Calculated properties

At the DFT (r2SCAN) level, a (001)-oriented slab of Al2Cu2Pt (about 13 Å thick ({110} on the underlying tetragonal axes), with Co for the outermost Cu) shows a density of states within about 0.2 eV of the Fermi level of 0.339 states/eV per atom, a spin polarisation near the Fermi level of -21.11 % and a largest spin moment on one atom of 1.629 μB.

According to DFT-PBEsol, the (10-10) surface of HfRe2 [P63/mmc] (13.6 Å film) has a density of states within about 0.2 eV of the Fermi level of 0.768 states/eV per atom.

At the DFT-PBEsol level, the (11-20) face of Co2NiSiGe [P-6m2] (7.6 Å film) shows a density of states within about 0.2 eV of the Fermi level of 1.101 states/eV per atom.

According to PBE+D4, a (010)-oriented slab of AlBN2 (about 10 Å thick (on the ordered crystal's own axes), with In for the outermost Al) has a density of states within about 0.2 eV of the Fermi level of 0.225 states/eV per atom.

At the PW91 level, a (10-10)-oriented slab of Ti2O (about 10 Å thick, with Co for the outermost Ti) shows a density of states within about 0.2 eV of the Fermi level of 0.397 states/eV per atom, a spin polarisation near the Fermi level of -18.49 % and a largest spin moment on one atom of 0.966 μB.

At the SCC-DFTB (tight binding) level, the (111) surface of Ag [Fm-3m] (7.2 Å film) (remark: doubtful: the differences between the cells may be largely numerical noise or rounding) shows a density of states within about 0.2 eV of the Fermi level of 0.376 states/eV per atom.

According to optB88-vdW, TiNiGeV [Pmn21] has a density of states within about 0.2 eV of the Fermi level of 1.086 states/eV per atom.

According to DFT-PBE, the (100) face of Al2Ba3Si2 [Immm] (4.3 Å film) has a density of states within about 0.2 eV of the Fermi level of 1.046 states/eV per atom.